amorphous Ga-Zn oxide (Ga:Zn = 5:1), O atom (bonded to 3 Ga; 2.90 Å from the defect) at an O vacancy holding one H (charge +1; as H on metal; the missing O was bonded to 2 Ga and 1 Zn; nearest metals Ga at 1.8 Å, Ga at 2.2 Å, Zn at 2.4 Å, Ga at 2.9 Å and Ga at 3.1 Å) | r2SCAN (remark: not checked against measurements; a learned potential made the glass; without the cell's charged background, about 0.2 eV higher per unit of positive charge; with the core hole its sign may differ) | initial-state oxygen 1s core-electron binding energy minus its mean value in the film without defects 0.71 eV | initial-state contribution to the O 1s binding energy shift, referenced to the same atom with no defect present 0.05 eV
amorphous InGaZnO4 generated with a cooling rate of 270 K/ps, O atom (neighbours Ga at 1.92 Å (which has 4 O), Zn at 2.16 Å (4 O), In at 2.16 Å (6 O), In at 2.23 Å (5 O); 1.53 Å from the defect) at an O vacancy (charge +2; the missing O was bonded to 1 In and 2 Ga; nearest metals Ga at 2.0 Å, In at 2.1 Å, In at 2.8 Å, Ga at 3.0 Å and Ga at 3.1 Å) | r2SCAN (remark: not checked against measurements; a learned potential made the glass; without the cell's charged background, about 0.2 eV higher per unit of positive charge; with the core hole its sign may differ) | initial-state oxygen 1s core-electron binding energy minus its mean value in the film without defects 1.28 eV | initial-state contribution to the O 1s binding energy shift, referenced to the same atom with no defect present 0.83 eV
amorphous In-Zn-O with In:Zn = 1:2, O atom (of a hydroxyl; neighbours Zn at 2.09 Å (which has 5 O), In at 2.15 Å (5 O), In at 2.16 Å (5 O); H at 0.995 Å; 0.99 Å from the defect) at interstitial H (charge -1; as a hydroxyl; nearest metals Zn at 2.2 Å, Zn at 2.5 Å, Zn at 2.6 Å, In at 2.8 Å and In at 2.9 Å) | r2SCAN (remark: not checked against measurements; a learned potential made the glass; it may ionize in a larger cell; metals trap two of the electrons, and in HSE06 such forms are almost never as stable as charge +1; without the cell's charged background, about 0.2 eV higher per unit of positive charge; with the core hole its sign may differ) | initial-state oxygen 1s core-electron binding energy minus its mean value in the film without defects 0.45 eV | initial-state contribution to the O 1s binding energy shift, referenced to the same atom with no defect present 0.39 eV
amorphous Ga2O3, O atom (bonded to 3 Ga; 3.68 Å from the defect) at an O vacancy holding one H (charge -1; as H on metal; the missing O was bonded to 3 Ga; nearest metals Ga at 2.0 Å, Ga at 2.0 Å, Ga at 2.6 Å, Ga at 2.7 Å and Ga at 3.0 Å) | r2SCAN (remark: not checked against measurements; a learned potential made the glass; metals trap two of the electrons; without the cell's charged background, about 0.2 eV higher per unit of positive charge; with the core hole its sign may differ) | initial-state oxygen 1s core-electron binding energy minus its mean value in the film without defects -0.44 eV | initial-state contribution to the O 1s binding energy shift, referenced to the same atom with no defect present -0.28 eV
amorphous Ga-Zn-O with Ga:Zn = 2:1, O atom (bonded to 2 Ga and 1 Zn; 3.46 Å from the defect) at interstitial H (charge -1; as a hydroxyl; nearest metals Ga at 2.2 Å, Ga at 2.2 Å, Zn at 2.4 Å, Ga at 2.9 Å and Ga at 3.1 Å) | r2SCAN (remark: not checked against measurements; a learned potential made the glass; metals trap two of the electrons; without the cell's charged background, about 0.2 eV higher per unit of positive charge; with the core hole its sign may differ) | initial-state oxygen 1s core-electron binding energy minus its mean value in the film without defects -0.09 eV | initial-state contribution to the O 1s binding energy shift, referenced to the same atom with no defect present -0.06 eV
amorphous oxide with a metal composition of In:Ga:Zn = 1:4:1, O atom (bonded to 3 Ga; 3.74 Å from the defect) at an O vacancy (charge 0; the missing O was bonded to 3 In and 1 Ga; nearest metals Ga at 1.6 Å, In at 1.8 Å, In at 2.6 Å, In at 2.7 Å and Ga at 3.2 Å) | r2SCAN (remark: not checked against measurements; a learned potential made the glass; with the core hole its sign may differ) | initial-state oxygen 1s core-electron binding energy minus its mean value in the film without defects 0.30 eV | initial-state contribution to the O 1s binding energy shift, referenced to the same atom with no defect present 0.20 eV